DFT results

DFT-LDA predicts that copper stannate (CuSnO3) (space group R-3) (remark: doubtful: it includes the strain energy of another functional's geometry) has an E_form of -1.27 eV per atom.

DFT-LDA gives Mn2AsCl (space group P4mm) (remark: not the ground state) an E_form of -0.09 eV per atom.

DFT-LDA predicts that W3MoSe8 (space group P-6m2) (remark: doubtful: it includes the strain energy of another functional's geometry) has an E_form of -0.64 eV per atom.

r2SCAN meta-GGA gives BaMnSb2 (space group I4/mmm) (remark: doubtful: it includes the strain energy of another functional's geometry) an E_form of -0.78 eV per atom.

r2SCAN meta-GGA predicts that ScGa3Al4N8 (space group Cm) has an E_form of -1.29 eV per atom.

MACE-MPA-0 (machine-learned potential) predicts that MnFePt6 (space group P4/mmm) has an E_form of -0.29 eV per atom.

GGA-PBEsol predicts that Sr2BiNbO6 (space group Amm2) has an E_form of -2.42 eV per atom.

DFT-LDA predicts that Ir2Cl3Br3 (space group Pm) (remark: doubtful: it includes the strain energy of another functional's geometry) has an E_form of -0.57 eV per atom.

MACE-MPA-0 (machine-learned potential) predicts that Li4TiS4 (space group I-42m) has an E_form of -1.33 eV per atom.

rev-vdW-DF2 predicts that V2SeTe3 (space group P3m1) has an E_form of -0.39 eV per atom.

GGA-PBEsol predicts that FeCoMnNi (space group Pmmm) has an E_form of 0.04 eV per atom.

MACE-MPA-0 (machine-learned potential) predicts that SnTeO5 (space group Pnma) has an E_form of -1.10 eV per atom.